Simulation summary

amorphous multicomponent oxide with In, Ga and Zn cations in a mole ratio of 3:1:2, Zn atom (bonded to 4 O; 3.58 Å from the defect) at an O vacancy holding one H (charge -1; as H on metal; the missing O was bonded to 3 In and 1 Zn; nearest metals Zn at 1.7 Å, In at 2.1 Å, In at 2.4 Å, In at 2.5 Å and In at 3.5 Å) by LAK on r2SCAN geometries (remark: such values missed their lab check; a learned potential made the glass; it may ionize in a larger cell; metals trap two of the electrons, and in HSE06 such forms are almost never as stable as charge +1) → quadrupole coupling C_Q of ⁶⁷Zn -26.3 MHz
MgO, arsenic on the oxygen site, 1 × 10²⁰ cm⁻³ neutral defects, each with 1 unpaired spin, at 300 K within the RTA by r2SCAN + T-matrix and Boltzmann transport (remark: this method missed its lab check; leaves out scattering by the defect's spin or reorientation) → phonon frequency (below which 50% of the heat is carried) 6.0 THz, phonon mean free path (below which 50% of the heat is carried) 24 nm
beta-Si3N4, silicon on the nitrogen site paired with a missing nitrogen atom, N sites: CN = 3 to Si, d_avg = 1.73 Å, and CN = 3 to Si, d_avg = 1.74 Å, M = 1 μB (q = +1), 0 μB (q = 0), metastable at q = 0 by r²SCAN (remark: such barriers missed their lab check, and real ones can be far lower) → classical capture barrier from the configuration-coordinate curves (electron capture at charge +1) 2.33 eV, Marcus capture barrier (electron capture at charge +1) 1.93 eV, Marcus capture barrier (hole capture at charge 0) 0.09 eV
splitting of CHOH* into CH* and OH* on the TaSi2(10-12) surface with silicon as the outermost layer by harmonic transition-state theory on optB88-vdW//rev-vdW-DF2 (remark: the same calculation in rev-vdW-DF2 missed its lab check on barriers) → log10 of the backward rate constant in s⁻¹ (300 °C, per site at unit coverages) -6.4
reaction Ru(C2H5)Cp(CO)2(g) + 16 H2O(g) → Ru(s) + 9 CO2(g) + 21 H2(g) by RPBE//rev-vdW-DF2 (remark: this method missed its lab check, putting depositions too far uphill) → electronic reaction energy 6.07 eV, reaction free energy with each gas at 1 bar (200 °C) -4.09 eV, reaction free energy with each gas at 1 bar (300 °C) -5.44 eV, reaction free energy with each gas at 1 bar (400 °C) -6.84 eV
clean (110) surface of tungsten, reaction AlMe2(OiPr) → AlMe(OiPr)* + Me* (AlMe2(OiPr) = isopropoxodimethylaluminium) at a full inhibitor layer of butanethiol (bound by BuSH → C4H9* + S* + ½ H2; 2.7 per nm²), 1.48 nm² supercell, gas pressure 10 Pa by transition-state theory on rev-vdW-DF2//r2SCAN+rVV10 (remark: not checked against measurements; from a constrained structure, not a true saddle; the inhibitors move aside, over an unknown barrier; the top may be a constrained point on the way into the layer; with estimated vibrations) → log10 of the rate constant of the reaction from the adsorbed state in s⁻¹ (250 °C) 7.3
Ca-substituted wurtzite ZnO (25% cation-site substitution), (0001) film, ε_xx = ε_yy = -1%, single SQS cell (Zn36Ca12O48), single ferroelectric domain by LDA (remark: the same calculation in r2SCAN+rVV10 missed its lab check) → piezoelectric constant d33,f of a clamped film (along its normal) 10.17 pm/V
clean Si(001)-(2×1) with one Ge substituted at the closest like top-layer site that is not bonded to the reaction site, reaction AsH3(g) → AsH2* + H* (dissociative adsorption) at the two atoms of one dimer (bare Si and bare Si), 2.36 nm² simulation cell by r2SCAN+rVV10 → zero-point correction to the activation barrier (from the adsorbed state) -0.08 eV, zero-point correction to the transition-state energy (relative to the separated reactants) -0.01 eV, zero-point correction to the adsorption energy before reaction 0.07 eV, zero-point correction to the reaction energy (from the separated reactants to the product) 0.07 eV
unsupported (010) nanosheet comprising 6 cationic layers of m-HfO2 (P21/c), surface excess of 1 O per 26 Å² on each side, as peroxo species by PBEsol on r2SCAN+rVV10 geometries (remark: not checked against measurements) → surface energy (mean of both faces, relative to the crystal and free O2 at 0 K) 1.36 J/m², energy relative to the bulk monoclinic (P21/c) phase and free O2 at 0 K 373.7 meV per cation, energy change from the bare film (per O added as a peroxide, taking up O2, negative if favorable) -0.189 eV, magnitude of the difference between its faces' vacuum levels 0.00 eV
a-Zr2Al2O7, reaction Zr-O + H2O → Zr-OH + H-O of one molecule with one Zr-O bond, scission of a representative 2.06 Å bond, with 8 O around the attacked zirconium and 3 Zr around the leaving oxygen, whose other bonds lie 111° and 121° from it by transition-state theory on r2SCAN+rVV10 (remark: not checked against measurements; a learned potential made the glass; other bonds change too; may be several orders of magnitude too high; the search is unsure in glasses with a metal; the highest of 2 saddles; rough, as the saddle's unstable mode wasn't resolved; the attacked bond doesn't fully break; a higher saddle may lie on the way; no tunnelling or back reaction) → log10 of the rate per bond in s⁻¹ (in equilibrium with the gas at 1 bar, 25 °C) -28.9
reaction Ru(Me-amd)2(CO)2(g) + 6 Al(CH3)3(g) → RuAl6(s) + 2 CH3CHNCH3(g) + CH2NH(g) + HCN(g) + 2 CO(g) + 18 CH3(g), Me-amd: N,N'-dimethylacetamidinate by CCSD(T) with measured sublimation enthalpies and rev-vdW-DF2's formation energy of the solid → reaction enthalpy at 298 K 31.60 eV
(112)[1-10] STGB in rutile SnO2 by r²SCAN (remark: not checked against measurements) → work of separation 3.08 J/m²
gas-phase reaction ZnH(OMe) → ZnH + OMe by a collision-limit estimate on PBE0-D3(BJ) (remark: not checked against measurements) → log10 of an upper bound on the high-pressure rate constant in s⁻¹ (200 °C) -20.0, log10 of an upper bound on the high-pressure rate constant in s⁻¹ (300 °C) -13.5, log10 of an upper bound on the high-pressure rate constant in s⁻¹ (400 °C) -8.9
vacancy of O at the head-to-tail 90° domain wall on (101) in tetragonal PbTiO3, DW area 89 Å² per defect, defect charge state +2, frac. coords. (0.5, 0.5, 0) in the nonpolar parent cell by r2SCAN+rVV10 (remark: not checked against measurements; the periodic cell distorts the wall's potential step; uncorrected for its images' field, which can attract the wall) → binding energy to the wall (positive if they attract) 0.164 eV, size of its energy difference between the two domains 0.264 eV
reaction SiC* → C* + Si* on Al-terminated γ-TiAl(110) by optB88-vdW//rev-vdW-DF2 (remark: not checked against measurements) → reaction energy (each species adsorbed separately) 0.53 eV
amorphous InGaZnO4, O atom (bonded to 1 Ga and 3 Zn at 1.87 to 2.03 Å), melt-quench model no. 8, without defects by LAK on r2SCAN geometries (remark: such values missed their lab check; a learned potential made the glass) → quadrupole coupling C_Q of ¹⁷O -2.47 MHz